Simulation summary

At the SevenNet-l3i5 (machine-learned potential) level, Zr3VIn2C2 in P3m1 shows a C44 of 38.33 GPa, an isotropic Poisson ratio (VRH) of 0.319, a polycrystalline P-wave velocity of 5.002 km s⁻¹, a transverse wave speed c_T in a polycrystalline solid of 2.581 km s⁻¹ and a Debye characteristic temperature from elastic data of 332.8 K.
According to MEAM (force field), Mn4Ni5 in I4/mmm (remark: not the ground state) has a C44 of 79.41 GPa, an isotropic Poisson ratio (VRH) of 0.334, a polycrystalline P-wave velocity of 5.450 km s⁻¹, a transverse wave speed c_T in a polycrystalline solid of 2.721 km s⁻¹ and a Debye characteristic temperature from elastic data of 401.3 K.
According to PET-OMat-S (machine-learned potential), LiHg2AlSe4 in I-42m has a C44 of 23.34 GPa, an isotropic Poisson ratio (VRH) of 0.315, a polycrystalline P-wave velocity of 3.204 km s⁻¹, a transverse wave speed c_T in a polycrystalline solid of 1.664 km s⁻¹ and a Debye characteristic temperature from elastic data of 184.6 K.
At the MACE-MPA-0 (machine-learned potential) level, Na2O in P42/mnm shows a C44 of 22.35 GPa and an isotropic Poisson ratio (VRH) of 0.298.
At the MACE-MPA-0 (machine-learned potential) level, MgNbCo4Ga2 in P4/mmm shows a C44 of 104.7 GPa, an isotropic Poisson ratio (VRH) of 0.289, a polycrystalline P-wave velocity of 5.571 km s⁻¹, a transverse wave speed c_T in a polycrystalline solid of 3.033 km s⁻¹ and a Debye characteristic temperature from elastic data of 429.4 K.
At the PET-MAD-S 1.6+D3(BJ) (machine-learned potential) level, SnZnSe2 in P3m1 shows a C44 of 7.28 GPa and an isotropic Poisson ratio (VRH) of 0.284.
At the PET-OMat-S (machine-learned potential) level, YFe2C2 in I4/mmm shows a C44 of 56.19 GPa, an isotropic Poisson ratio (VRH) of 0.279, a polycrystalline P-wave velocity of 6.342 km s⁻¹, a transverse wave speed c_T in a polycrystalline solid of 3.509 km s⁻¹ and a Debye characteristic temperature from elastic data of 518.2 K.
At the SOGGA level, MgSn4Te5 in I4/m shows a C44 of 14.35 GPa, an isotropic Poisson ratio (VRH) of 0.269, a polycrystalline P-wave velocity of 3.659 km s⁻¹, a transverse wave speed c_T in a polycrystalline solid of 2.057 km s⁻¹ and a Debye characteristic temperature from elastic data of 220.2 K.
At the PET-OMat-S (machine-learned potential) level, HfRh in P4/mmm (same cell size and shape as TiRh) shows a C44 of 97.61 GPa, an isotropic Poisson ratio (VRH) of 0.387, a polycrystalline P-wave velocity of 5.289 km s⁻¹, a transverse wave speed c_T in a polycrystalline solid of 2.275 km s⁻¹ and a Debye characteristic temperature from elastic data of 310.6 K. In experiments on unstrained HfRh (phase not stated), the Debye temperature is 270 K (calorimetric, annealed 3 h at 1600 °C, low-temperature specific heat).
According to SevenNet-0 (machine-learned potential), V2NbIr3 in P4/mmm has a C44 of 76.51 GPa, an isotropic Poisson ratio (VRH) of 0.411, a polycrystalline P-wave velocity of 4.714 km s⁻¹, a transverse wave speed c_T in a polycrystalline solid of 1.834 km s⁻¹ and a Debye characteristic temperature from elastic data of 251.9 K.
According to PET-OMat-S (machine-learned potential), Ta2MoCo8Ni in P3m1 has a C44 of 64.70 GPa, an isotropic Poisson ratio (VRH) of 0.311, a polycrystalline P-wave velocity of 5.258 km s⁻¹, a transverse wave speed c_T in a polycrystalline solid of 2.751 km s⁻¹ and a Debye characteristic temperature from elastic data of 399.2 K.
According to AM05, Be4FeSi in F-43m has a C44 of 157.3 GPa, an isotropic Poisson ratio (VRH) of 0.145, a polycrystalline P-wave velocity of 10.05 km s⁻¹, a transverse wave speed c_T in a polycrystalline solid of 6.477 km s⁻¹ and a Debye characteristic temperature from elastic data of 1051 K.
At the rev-vdW-DF2 level, PtSSe in P63mc (same cell size and shape as HfSSe) shows a C44 of 3.02 GPa.
According to PET-OMAD-S (machine-learned potential), GaAl6P6Sb in R3m has a C44 of 33.76 GPa, an isotropic Poisson ratio (VRH) of 0.289, an empirical-model Hv of 5.656 GPa, a polycrystalline P-wave velocity of 6.511 km s⁻¹, a transverse wave speed c_T in a polycrystalline solid of 3.545 km s⁻¹ and a Debye characteristic temperature from elastic data of 423.7 K.
At the PBEsol level, V in Im-3m shows a C44 of 20.53 GPa, an isotropic Poisson ratio (VRH) of 0.416, a polycrystalline P-wave velocity of 6.122 km s⁻¹, a transverse wave speed c_T in a polycrystalline solid of 2.320 km s⁻¹ and a Debye characteristic temperature from elastic data of 333.6 K. When V (Im-3m) is measured, the C44 is 42.6 GPa (single crystal), the Poisson's ratio is 0.36 (293 K), the longitudinal speed of sound is 6000 m/s (bcc), the transverse speed of sound is 2774 m/s (293 K) and the Debye temperature is 383 K (A2).
At the SevenNet-l3i5 (machine-learned potential) level, NbTiCo10 in R-3 shows a C44 of 53.90 GPa, an isotropic Poisson ratio (VRH) of 0.351, a polycrystalline P-wave velocity of 5.131 km s⁻¹, a transverse wave speed c_T in a polycrystalline solid of 2.456 km s⁻¹ and a Debye characteristic temperature from elastic data of 361.1 K.
At the PBEsol level, Ba2Sc2Sn2O in I4/mmm shows a C44 of 19.47 GPa, an isotropic Poisson ratio (VRH) of 0.224, a polycrystalline P-wave velocity of 3.847 km s⁻¹, a transverse wave speed c_T in a polycrystalline solid of 2.294 km s⁻¹ and a Debye characteristic temperature from elastic data of 253.0 K.
According to SevenNet-0 (machine-learned potential), Ta2Co in I4/mcm has a C44 of 38.03 GPa, an isotropic Poisson ratio (VRH) of 0.421, a polycrystalline P-wave velocity of 4.362 km s⁻¹, a transverse wave speed c_T in a polycrystalline solid of 1.607 km s⁻¹ and a Debye characteristic temperature from elastic data of 217.3 K.
According to PET-OMat-S (machine-learned potential), TiMo8 in I4/mmm has a C44 of 80.67 GPa, an isotropic Poisson ratio (VRH) of 0.316, a polycrystalline P-wave velocity of 6.170 km s⁻¹, a transverse wave speed c_T in a polycrystalline solid of 3.199 km s⁻¹ and a Debye characteristic temperature from elastic data of 425.1 K.
At the PBEsol level, Hg3STe2 in P3m1 (same cell size and shape as Cd3STe2) shows a C44 of 10.33 GPa, an isotropic Poisson ratio (VRH) of 0.386, a polycrystalline P-wave velocity of 2.870 km s⁻¹, a transverse wave speed c_T in a polycrystalline solid of 1.238 km s⁻¹ and a Debye characteristic temperature from elastic data of 132.6 K.
At the SevenNet-0 (machine-learned potential) level, Pb3S2Te in P63mc (remark: doubtful: the cell is unstable against strain in DFT) shows a C44 of 5.70 GPa and an isotropic Poisson ratio (VRH) of 0.459.
At the PET-OMat-S (machine-learned potential) level, Cu2AgSb in P4/mmm shows a C44 of 24.20 GPa, an isotropic Poisson ratio (VRH) of 0.384, a polycrystalline P-wave velocity of 3.748 km s⁻¹, a transverse wave speed c_T in a polycrystalline solid of 1.627 km s⁻¹ and a Debye characteristic temperature from elastic data of 214.9 K.
At the PET-OMAD-S (machine-learned potential) level, Ti12AlSi5C6 in P-62m shows a C44 of 141.7 GPa, an isotropic Poisson ratio (VRH) of 0.205, a polycrystalline P-wave velocity of 8.396 km s⁻¹, a transverse wave speed c_T in a polycrystalline solid of 5.114 km s⁻¹ and a Debye characteristic temperature from elastic data of 720.2 K.
At the PET-OMat-S (machine-learned potential) level, BeCd4S5 in R3m shows a C44 of 17.02 GPa, an isotropic Poisson ratio (VRH) of 0.386, a polycrystalline P-wave velocity of 4.185 km s⁻¹, a transverse wave speed c_T in a polycrystalline solid of 1.803 km s⁻¹ and a Debye characteristic temperature from elastic data of 210.9 K.
At the LDA level, LiCuSe in P63/mmc (remark: doubtful: it relaxed to a cell whose proportions differ from the given one's by over 8%) shows a C44 of 14.82 GPa, an isotropic Poisson ratio (VRH) of 0.355, a polycrystalline P-wave velocity of 3.983 km s⁻¹, a transverse wave speed c_T in a polycrystalline solid of 1.890 km s⁻¹ and a Debye characteristic temperature from elastic data of 254.2 K.
At the MACE-MPA-0 (machine-learned potential) level, PbMnZnF6 in P312 shows a C44 of 33.55 GPa, an isotropic Poisson ratio (VRH) of 0.328, a polycrystalline P-wave velocity of 4.429 km s⁻¹, a transverse wave speed c_T in a polycrystalline solid of 2.241 km s⁻¹ and a Debye characteristic temperature from elastic data of 297.3 K.
According to SevenNet-0 (machine-learned potential), LiHF2 in R-3m has a C44 of 8.73 GPa and an isotropic Poisson ratio (VRH) of 0.309.
According to SevenNet-0 (machine-learned potential), Hg3Zn3Se5Te in P3m1 has a C44 of 11.28 GPa, an isotropic Poisson ratio (VRH) of 0.365, a polycrystalline P-wave velocity of 3.114 km s⁻¹, a transverse wave speed c_T in a polycrystalline solid of 1.436 km s⁻¹ and a Debye characteristic temperature from elastic data of 158.3 K.
According to HSEsol, TiNiGe half-Heusler has a C44 of 111.9 GPa, an isotropic Poisson ratio (VRH) of 0.261, a polycrystalline P-wave velocity of 6.663 km s⁻¹, a transverse wave speed c_T in a polycrystalline solid of 3.790 km s⁻¹ and a Debye characteristic temperature from elastic data of 516.9 K.
At the MACE-MPA-0 (machine-learned potential) level, Zn4O3S in I-42m shows a C44 of 46.38 GPa, an isotropic Poisson ratio (VRH) of 0.355, a polycrystalline P-wave velocity of 5.191 km s⁻¹, a transverse wave speed c_T in a polycrystalline solid of 2.459 km s⁻¹ and a Debye characteristic temperature from elastic data of 342.9 K.
At the PET-MAD-S 1.6 (machine-learned potential) level, Hf4MoGe3 in I4/mcm shows a C44 of 39.27 GPa, an isotropic Poisson ratio (VRH) of 0.299, a polycrystalline P-wave velocity of 4.384 km s⁻¹, a transverse wave speed c_T in a polycrystalline solid of 2.347 km s⁻¹ and a Debye characteristic temperature from elastic data of 298.8 K.
According to PET-OMAD-S (machine-learned potential), Sc4RhAg3 in P4/mmm has a C44 of 51.30 GPa, an isotropic Poisson ratio (VRH) of 0.345, a polycrystalline P-wave velocity of 4.525 km s⁻¹, a transverse wave speed c_T in a polycrystalline solid of 2.200 km s⁻¹ and a Debye characteristic temperature from elastic data of 278.5 K.